PBEsol predicts that Ti2PtNiSi2 (R3m) has an absorption index k at 193 nm of 2.518.
PBEsol gives PtGe (P63/mmc) (on the lattice of NiGe) an absorption index k at 193 nm of 1.666.
rev-vdW-DF2 gives Lu2Ge2O5 (P-3m1) an absorption index k at 193 nm of 1.486.
PBEsol gives CsTaSb2O8 (C2/m) (remark: doubtful: two programs disagree under PBEsol) an absorption index k at 193 nm of 1.036.
PBEsol gives WIrCu (I4mm) (remark: doubtful: two programs disagree under PBEsol) an absorption index k at 193 nm of 2.530.
PBEsol gives scheelite-type LuVO4 (I41/a) (remark: doubtful: two programs disagree under PBEsol) an absorption index k at 193 nm of 1.064.
PBEsol gives ordered Zn0.5Cd0.5S0.75Se0.25 (Pmm2) an absorption index k at 193 nm of 1.789.
PBEsol predicts that CoTi3Cu4 (P4mm) (remark: doubtful: two programs disagree under PBEsol) has an absorption index k at 193 nm of 1.987.
PBEsol predicts that Mg2Nb2O7 (C2/m) has an absorption index k at 193 nm of 0.807.
r2SCAN gives AgCoRhF6 (P312) (remark: doubtful: two programs disagree under PBEsol) an absorption index k at 193 nm of 0.371.
HSE06 predicts that potassium metaniobate (KNbO3) (Pm-3m) (ε_[001] = +0.5%, uniaxial) (remark: doubtful: two programs disagree under PBEsol) has an absorption index k at 193 nm of 1.233.
PBEsol predicts that Pb3MgSe4 (I4/mmm) has an absorption index k at 193 nm of 1.848.
PBEsol gives CaSn2S3 (P-3m1) an absorption index k at 193 nm of 1.946.
PBEsol predicts that CsSrBi (P4/nmm) has an absorption index k at 193 nm of 0.932.
PBEsol gives AgAsF4 (P4/mmm) an absorption index k at 193 nm of 0.888.
PBEsol predicts that CaGa2Te4 (P-42m) has an absorption index k at 193 nm of 2.163.
PBEsol gives HgReF6 (R-3) (remark: doubtful) an absorption index k at 193 nm of 1.018.
PBE0 gives Ga4Al4P5As3 (Pmm2) (at 8 GPa) (remark: doubtful) an absorption index k at 193 nm of 3.452.
PBEsol predicts that FrLiHgSe2 (I-4m2) has an absorption index k at 193 nm of 2.038.
PBEsol predicts that Hg3Zn2S5 (I-4m2) has an absorption index k at 193 nm of 1.632.
PBEsol gives Rb2LiAgBr2Cl2 (Pmm2) an absorption index k at 193 nm of 0.670.